alpha-germanium selenide, bismuth-for-selenium substitution by HSE06 → distance from the Bi atom to its nearest neighbour, Ge (charge +1) 2.75 Å, displacement of the Bi atom from the lattice site (charge +1) 0.41 Å, distance from the Bi atom to its nearest neighbour, Ge (charge 0) 2.75 Å, displacement of the Bi atom from the lattice site (charge 0) 0.11 Å, distance from the Bi atom to its nearest neighbour, Ge (charge -1) 2.73 Å, displacement of the Bi atom from the lattice site (charge -1) 0.20 Å
m-hafnium oxide, yttrium-for-hafnium substitution paired with a tin-for-hafnium substitution, net charge -1 e by r2SCAN → Bader charge of Hf (one atom 3.1 Å from the defect's centre) 2.65 e, Bader charge of O (one atom 3.1 Å from the defect's centre) -1.31 e, Bader charge of O (mean over 2 atoms 3.2 Å from the defect's centre) -1.35 e, Bader charge of O (one atom 3.6 Å from the defect's centre) -1.34 e, Bader charge of O (one atom 3.9 Å from the defect's centre) -1.36 e, Bader charge of O (one atom 4.0 Å from the defect's centre) -1.34 e
bare RuAl(110), ordered monolayer of the thiol C6H6S (R-SH → RS* + ½ H2, R = phenyl), 3.19 molecules per nm², 2 per cell by optB88-vdW on rev-vdW-DF2 geometries (remark: this kind of calculation missed its lab check; r2SCAN+rVV10's magnetism here may be an artefact; such changes were mostly too negative; noisy by about 0.05 eV; a ring has leant over, and binds through its carbons) → change in work function on coating -1.23 eV
hexagonal NbN (niobium nitride) [P-6m2], diffusion of interstitial nickel by RPBE on r2SCAN geometries (remark: not checked against measurements) → migration barrier (within the (001) plane) 3.61 eV, upper bound on the migration barrier (in all three dimensions) 3.78 eV, solution energy at the highest saddle (against bulk Ni) 9.36 eV
AlN (aluminum nitride), interstitial nitrogen paired with a boron-for-aluminum substitution, charge +2, spin 1/2, about Cs symmetry, nucleus: Al with 4 N at 1.85 to 1.90 Å, 2.6 Å from the atom with the most spin by PBEsol on HSE06 geometries (remark: the isotropic part lacks core polarization) → isotropic ²⁷Al hyperfine coupling a -3.22 MHz, axial ²⁷Al hyperfine coupling b (A∥ = a + 2b) 0.53 MHz
monoclinic (P21/c) HfO2 with Ti on 6.25% of the cation sites, clamped to the polar phase's (111) plane at -2% biaxial strain, in its own lowest orientation, one quasi-random Hf30Ti2O64 cell by r2SCAN+rVV10 (remark: the monoclinic phase is strongly distorted) → mean bond length of Ti 1.953 Å
post-reactive complex for GaF3 + SiH2I2 → GaF2I + SiH2FI (ligand exchange, gas phase), singlet state by ωB97X-D3(BJ) → entropy at 298 K and 1 bar relative to the separated reactants -147.0 J/(mol K), Ga-I distance (additional bond between the two reactants) 2.65 Å, Ga-I Mayer bond order (additional bond between the two reactants) 0.52, F-Si distance (additional bond between the two reactants) 2.25 Å, F-Si Mayer bond order (additional bond between the two reactants) 0.25, total Hirshfeld charge on the first reactant's atoms -0.30 e
CH3NCH2 on the Co/Si-terminated (110) surface of CoSi2 by RPBE//rev-vdW-DF2 (remark: the same calculation in rev-vdW-DF2 missed its lab check on binding energies) → harmonic free energy of adsorption at 10 Pa (200 °C) 0.21 eV, harmonic free energy of adsorption at 10 Pa (300 °C) 0.48 eV, harmonic free energy of adsorption at 10 Pa (400 °C) 0.75 eV